GGA-PBE predicts that HfWO5 in I4mm has a formation energy of -2.58 eV per atom.
PBE+D3(BJ) predicts that NbW3S8 in P63/mmc has a formation energy of -1.01 eV per atom.
r²SCAN predicts that InCrO3 in R3c, rhombohedral (remark: doubtful: it includes the strain energy of another functional's geometry) has a formation energy of -2.10 eV per atom.
GGA-PBE predicts that In2Ga5As7 in R3m has a formation energy of -0.29 eV per atom.
GGA-PBE predicts that V2NbC3 in P-3m1 has a formation energy of -0.50 eV per atom.
GGA-PBE gives Pb2ZrTiO6 in P4/mmm a formation energy of -2.37 eV per atom.
SevenNet-l3i5 (machine-learned potential) predicts that AgRu3Si2 in P6/mmm has a formation energy of -0.02 eV per atom.
DFT-LDA gives TiWCN in Pmm2, orthorhombic (remark: doubtful: it includes the strain energy of another functional's geometry) a formation energy of -0.74 eV per atom.
r²SCAN gives Co2TiAg in Pmm2, orthorhombic (remark: doubtful: it includes the strain energy of another functional's geometry) a formation energy of 0.23 eV per atom.
r²SCAN gives Ge2Sb2STe4 in Cm (remark: doubtful: it includes the strain energy of another functional's geometry) a formation energy of -0.05 eV per atom.
LAK gives LiPbSi in P63/mmc (remark: doubtful: it includes the strain energy of another functional's geometry) a formation energy of 0.33 eV per atom.
GGA-PBE predicts that W2Mo2STe7 in Pm (remark: doubtful: it includes the strain energy of another functional's geometry) has a formation energy of -0.20 eV per atom.
PET-OMat-S (machine-learned potential) predicts that Pr2SnGe2 in P4/mbm, tetragonal has a formation energy of -0.77 eV per atom.
PET-OMat-S (machine-learned potential) gives ordered Zn0.75Hg0.25S0.25Te0.75 in Pmm2, orthorhombic a formation energy of -0.42 eV per atom.
GGA-PBE gives IrCo2Ni in P21/m, monoclinic (remark: doubtful: it includes the strain energy of another functional's geometry) a formation energy of 0.05 eV per atom.
GGA-PBEsol gives rutile PtO2 in P42/mnm a formation energy of -0.56 eV per atom. As measured, PtO2 (phase not stated) has a formation enthalpy of -133.98 kJ/mol, or -0.46287 eV/atom (298 K).